Simulation summary

crystal  space group  case  theory  lowest optical phonon at the zone centre (negative if imaginary) [cm⁻¹]  mean lattice thermal conductivity at 300 K [W/(m K)]  lattice thermal conductivity across the c axis at 300 K [W/(m K)]  lattice thermal conductivity along the c axis at 300 K [W/(m K)]  mean lattice thermal conductivity at 300 K with a single isotope of each element [W/(m K)]
Al₂AsBP₂  P3m1  (101̄0) in-plane biaxial strain of -1.5%  r2SCAN  92.43  46.70  50.34  39.42  47.05